DFT results

Formula & Space group & Theory & Bader partial charge averaged over Au sites [e] & Bader partial charge averaged over In sites [e] \\
\hline
InAu5 & R32, No. 155 & DFT-r2SCAN & -0.19 & 0.93 \\